Computed values

bond cleavage in HCOOH* yielding CHOH* and O* on the (211) facet of Rh after preadsorption of 1.7 C5H4Et per nm², 1.78 nm² of surface per periodic cell by harmonic transition-state theory on optB88-vdW//rev-vdW-DF2 (remark: the same calculation in rev-vdW-DF2 missed its lab check on clean surfaces' barriers; any barrier to entering the layer is left out) → log10(reaction probability per collision from the gas) at 300 °C, site blocking by the layer ignored -2.7
yttrium aluminum garnet (Y3Al5O12), Sc substituting for Y, Δμi = 0 for all elements, relative to the elemental phases by HSE06 (remark: a hybrid suits this metal reservoir poorly; not checked against measurements) → energy of defect formation with the Fermi level at the gap centre 0.66 eV, favoured charge state with the Fermi energy at the middle of the band gap 0.00 e, E_form at the VBM (q = +2) -0.42 eV, E_form at the VBM (q = 0) 0.66 eV, E_form at the VBM (q = -1) 6.64 eV
unsupported (11-20) film of hexagonal (P-3m1) La2O3, 12 cation layers thick, hkl relative to a 3.9 Å × 3.9 Å × 6.1 Å cell, unpassivated by r²SCAN+rVV10 (remark: this method missed its lab check) → interlayer relaxation between cation layers 1 and 2 relative to the bulk (numbered from the surface, averaged over both faces) -5.3 %, interlayer relaxation between cation layers 2 and 3 relative to the bulk (numbered from the surface, averaged over both faces) 2.5 %, interlayer relaxation between cation layers 3 and 4 relative to the bulk (numbered from the surface, averaged over both faces) -0.5 %, interlayer relaxation between cation layers 4 and 5 relative to the bulk (numbered from the surface, averaged over both faces) 0.3 %, interlayer relaxation between cation layers 5 and 6 relative to the bulk (numbered from the surface, averaged over both faces) -0.2 %, interlayer relaxation between cation layers 6 and 7 relative to the bulk (numbered from the surface, averaged over both faces) 0.1 %
bixbyite indium sesquioxide in Ia-3, Rh substituting for In, charge +2, spin 1, on the In site with 6 O at a mean 2.18 Å, about Ci symmetry, nucleus: O with 4 In at 2.10 to 2.29 Å, 3.99 Å from the atom with the most spin, mean of 2 alike by HSE06 → isotropic ¹⁷O HFCC -2.69 MHz, ¹⁷O anisotropic hfi parameter (A∥ − a)/2 -1.55 MHz, ¹⁷O NQCC -1.61 MHz, asymmetry of the EFG tensor 0.46, net spin within the atom's Voronoi cell 0.030 electrons, integrated s spin density inside the atomic PAW sphere 0.001 electrons
aluminium nitride in P6_3mc, (10-10) cleavage with Cd replacing Al atoms at the fracture plane, B4 structure, planar density of cadmium atoms 1.62/nm², equivalent to 1 in 4 primitive cells of the plane, zero net cell charge, atomic layers 1.79 Å apart at the cleavage plane, each half ending in Al and N by r²SCAN+rVV10 on r²SCAN geometries (remark: not checked against measurements) → rigid ΔW_sep per Cd atom (doped minus pure crystal) -1.96 eV, σ_max of the rigid traction–separation curve (estimated at the r²SCAN peak position) 42.1 GPa, relative change in cohesive strength vs. the pure crystal (estimated at the r2SCAN peak-stress separation) -7.2 %
dimerized Ge(100) (2×1) fully covered by OH/H pairs, one per dimer, with the OH groups in line along one side of the row, N atom (in C11H24HfN3; bonded to H, 2 C and Hf; donating an H bond to O) of reacted HfCp(NMe2)3 (turned into C11H24HfN3 (with H from the slab, on O)), coverage 0.78 × 10¹⁴ cm⁻² by PBEsol ΔSCF on r²SCAN+rVV10 geometries (remark: not checked against measurements; other products may be lower) → core-level N 1s binding-energy shift relative to N bonded to 2 C and Hf in gaseous HfCp(NMe2)3, a mean over 3 such atoms 1.22 eV
Ru2Al3 in I4/mmm, Os2Al3 prototype, fully relaxed shear in the (010)[100] slip system by r²SCAN → frequency of the softest non-translational phonon mode in a small supercell under 17.5% shear strain (negative values denote imaginary modes) 2.42 THz, frequency of the softest non-translational phonon mode in a small supercell under 21% shear strain (negative values denote imaginary modes) 1.47 THz
4H-SiC in P63mc, Al on Si's site next to Si on C's site, 4H polytype, charge 0, spin 1/2, on the quasi-cubic site of C and the quasi-cubic site of Si, about C3v symmetry, nucleus: C with 4 Si at 1.92 to 1.93 Å, 4.9 Å from the atom with the most spin by r²SCAN on HSE06 geometries (remark: in a test radical the isotropic part was over 25% off the all-electron value) → isotropic ¹³C hyperfine coupling constant 12.4 MHz, dipolar ¹³C hyperfine coupling constant T (A∥ = a_iso + 2T) 0.21 MHz
the reaction Al(Cp)* → Al* + (Cp)* on Al-terminated Ni2Al3(10-11) by RPBE//rev-vdW-DF2 → forward activation barrier from the adsorbed reactant 0.65 eV, TS energy vs. gas-phase reactant -0.68 eV
diamond cubic Si in Fd-3m, C on Si's site next to Pt on Si's site, net spin 0 μB at charge 0 and 1 μB at charge -1 by r²SCAN + one-dimensional multiphonon theory with HSE06 coupling (remark: such values missed their lab check badly, and real capture can be far faster) → electron capture cross-section σn at room temperature via direct multiphonon emission, defect charge q = 0 before capture 8.4e-16 cm²
Zr substituting for Ni at the Σ5 (210)[001] symmetric tilt grain boundary in CsCl-type NiAl, one Zr atom per 0.37 nm² of boundary, pulled along its normal at 0 K with the lateral lattice held, 88-site bicrystal 5.7 Å across at its narrowest with boundaries 14 Å apart by RPBE (remark: not checked against measurements; a rearranged structure's, as it gave way in part first, so it may depend much on the loading steps; usually a few % past an instability) → theoretical tensile strength from the maximum of the normal stress–strain curve 12.2 GPa
non-crystalline In–Ga–Zn oxide with [In]:[Ga]:[Zn] = 2:3:1, Ga atom (with a share of the trapped electrons; neighbours O at 1.85, 1.87 and 2.06 Å; nearest metal Ga at 2.47 Å; 1.79 Å from the defect) at an O vacancy holding one H (charge -1; as H on metal; the missing O was bonded to 1 In, 2 Ga and 1 Zn; nearest metals Ga at 1.6 Å, Ga at 1.8 Å, Zn at 2.5 Å, In at 2.8 Å and Ga at 3.3 Å) by LAK ΔSCF on r²SCAN geometries (remark: not checked against measurements; a learned potential made the glass; metals trap two of the electrons, and in HSE06 such forms are almost never as stable as charge +1; without the cell's charged background, about 0.2 eV higher per unit of positive charge) → Ga 2p binding energy relative to the average for gallium in the defect-free film -0.42 eV
sapphire (aluminium oxide), Ni substituting for Al, charge 0, spin 1/2, about C1 symmetry, nucleus: Ni with 6 O at 1.87 to 2.01 Å, part of the defect and with the most spin by r²SCAN on HSE06 geometries (remark: transition-metal guests' couplings missed their lab check; much of the isotropic part may be the PAW potential's error; the orbital term is left out, and may be large) → isotropic component of the nickel-61 hyperfine tensor 68.0 MHz
freestanding (111)-oriented monoclinic HfO2 (P21/c) thin film with a thickness of 6 cation layers, clean surfaces, 1 substitutional Ti for Hf in a 49 Å² lateral cell, dopants at the film centre by r²SCAN+rVV10 (remark: not checked against measurements) → average bond-vector distortion on doping, cation layer 1 from the surface, two-face average 0.01 Å, average bond-vector distortion on doping, cation layer 2 from the surface, two-face average 0.03 Å, average bond-vector distortion on doping, cation layer 3 from the surface, two-face average 0.05 Å
boron nitride in F-43m, Si-C pair (Si_B–C_N), charge +1, spin 1/2, about C3v symmetry, nucleus: N with 3 B at 1.57 Å and 1 Si at 1.69 Å, 2.81 Å from the atom with the most spin, mean of 3 alike by r²SCAN on HSE06 geometries (remark: probably depends on the cell's size; in a test radical the isotropic part was over 25% off the all-electron value) → isotropic part of the nitrogen-14 hyperfine tensor 1.70 MHz, dipolar hyperfine coupling T of ¹⁴N (A∥ = A_iso + 2T) 1.46 MHz
surface-hydroxylated m-ZrO2(-111) (4.5 OH_br/nm²), O atom (in C4H13HfN2O; bonded to H and Hf, and to Zr of the surface) of the adsorbed product of the step O-Hf(NMe2)3* + H2O → O-Hf(NMe2)2(OH)* + HNMe2 (earlier: Hf(NMe2)4 binds at O-H and loses NMe2 as HNMe2), coverage 0.75 × 10¹⁴ cm⁻² by r²SCAN ΔSCF on r²SCAN+rVV10 geometries (remark: its lab check passed, but had no case like this; the product may have lower forms) → O 1s BE (vs. E_vac of the adsorbate-free surface, one-point calibration to experiment) 536.85 eV, XPS chemical shift of O 1s from the substrate component 2.18 eV, initial-state contribution to the substrate-referenced oxygen 1s binding-energy shift 1.01 eV, screening component of the substrate-referenced oxygen 1s binding-energy shift 1.17 eV